## FrPbCl₃ (space group P4/mbm)
r²SCAN+rVV10 results
formation energy: -1.80 eV/atom

## AuAlS₂ (space group P2/c)
r2SCAN results
electrons per atom (filled shells, Au 5d): 9.6
band centre from the valence band top (filled shells, Au 5d): -3.58 eV
electrons per atom (filled shells, Al 3p): 1.7
electrons per atom (filled shells, S 3p): 4.7
band centre from the valence band top (filled shells, S 3p): -4.01 eV

## Y₃Te₂S (space group C2/m)
r²SCAN+rVV10 results
mean Bader charge (Y): 1.63 e
mean Bader charge (Te): -1.49 e
mean Bader charge (S): -1.90 e

## NiRuRh₆ (space group P4/mmm)
r2SCAN results
mean Bader charge (Ni): 0.24 e
mean Bader charge (Ru): 0.26 e
mean Bader charge (Rh): -0.08 e

## Au₅Si (space group P1)
r2SCAN results
mean Bader charge (Au): -0.23 e
mean Bader charge (Si): 1.14 e

## ScInS₂ (space group P6₃/mmc)
r²SCAN shifted to the HSE06 gap results
refractive index at long wavelengths: 2.96
electronic permittivity: 8.78
refractive index at 589 nm: 3.38
birefringence at long wavelengths: 0.094
birefringence at 589 nm: 0.076
onset of direct absorption at 1 per μm: 2.52 eV

## Zr₆O (space group P-31c)
r2SCAN results
mean interband ε2 from 800 to 2500 nm: 42

## FeInO₃ (space group Pnma)
r²SCAN+U results
distance to the next valence band of its spin: 0.00 eV

## MgSn₂O₂(PO₄)₂ (space group Fdd2)
r2SCAN results
nearest neighbours (P–O): 1.53 Å
nearest neighbours (Mg–O): 1.93 Å
nearest neighbours (Sn–O): 1.95 Å

## MoS₂Br₁₂ (space group C2/m)
r²SCAN+U+rVV10 shifted to the HSE06 gap results
calculated onset above band gap: 0.10 eV
onset of direct absorption at 10 per μm: 2.63 eV
direct absorption at 589 nm: 6.7 per μm
efficiency of an ideal solar cell 0.5 μm thick by direct absorption: 26.9 %

## SrMgPdCu (space group R3m)
r2SCAN results
nearest neighbours (Mg–Pd): 2.63 Å
nearest neighbours (Mg–Cu): 2.64 Å
nearest neighbours (Sr–Cu): 3.05 Å

## HfRh₂P₂ (space group P-3m1)
r2SCAN results
shear modulus: 75.3 GPa
Young's modulus: 200 GPa
Poisson ratio: 0.33
density: 9.55 g/cm³
hydrostatic bulk modulus: 192 GPa
universal anisotropy index: 0.18

## KAg3O2 (space group Ibam)
r2SCAN results
electrons per atom (filled shells, K 3p): 5.9
band centre from the valence band top (filled shells, K 3p): -13.40 eV
electrons per atom (filled shells, Ag 4d): 9.7
band centre from the valence band top (filled shells, Ag 4d): -3.54 eV
electrons per atom (filled shells, O 2p): 5.1
band centre from the valence band top (filled shells, O 2p): -3.30 eV

## SrLa₂MgCo (space group P4/mmm)
r2SCAN results
quadrupole coupling size (La): 17.1 MHz
highest NQR line (La): 3.65 MHz
field gradient Vzz (Mg): -2.92 ×10²¹ V/m²
field gradient's asymmetry (Mg): 0.00
quadrupole coupling size (Mg): 14.1 MHz
highest NQR line (Mg): 4.22 MHz

## OsI₂F₂ (space group Cmmm)
r²SCAN+rVV10 results
field gradient Vzz (I): -54.4 ×10²¹ V/m²
field gradient's asymmetry (I): 0.40
quadrupole coupling size (I): 905 MHz
highest NQR line (I): 264 MHz
field gradient Vzz (F): 12.2 ×10²¹ V/m²
field gradient's asymmetry (F): 0.03

## K₂CaThSe₄ (space group P2/m)
r²SCAN+rVV10 shifted to the HSE06 gap results
refractive index at long wavelengths: 2.22
electronic permittivity: 4.94
refractive index at 589 nm: 2.35
birefringence at long wavelengths: 0.118
birefringence at 589 nm: 0.153
Abbe number: 12

## EuHgSn (space group P6₃mc)
r2SCAN results
site moments (Eu): 6.88 μB
site moments (Sn): -0.03 μB

## Ba₂CuAs₃ (space group Fmmm)
r²SCAN+rVV10 results
mean Bader basin volume (Ba): 27.2 Å³
mean Bader basin volume (Cu): 18.2 Å³
mean Bader basin volume (As): 29.6 Å³

## Ca3Ir2Zn9 (space group Immm)
r2SCAN results
calculated band gap with spin-orbit coupling: 0.00 eV

## ThPtAl (space group P-62m)
r2SCAN results
shear modulus: 51.1 GPa
Young's modulus: 135 GPa
Poisson ratio: 0.32
density: 11.8 g/cm³
hydrostatic bulk modulus: 125 GPa
universal anisotropy index: 0.24

## Ba2FeWO6 (space group Immm)
HSE06 results
calculated band gap: 1.94 eV

## Sr₂Ru₃B₅ (space group C2)
r2SCAN results
interband ε2 (3 eV): 12
interband ε2 (5 eV): 8.1

## SrAgVO₄ (space group P2₁/m)
HSE06 results
calculated least direct gap: 4.03 eV
calculated band gap with spin-orbit coupling: 4.00 eV

## Ca₂Fe₂O₅ (space group Pnma)
r²SCAN+U results
electron density of states mass: 12 m_e
effective density of conduction states at 300 K: 9.9e+20 per cm³
distance to the next conduction band of its spin: 0.00 eV
hole mass: 0.78 m_e
hole density of states mass: 2.0 m_e
effective density of valence states at 300 K: 6.9e+19 per cm³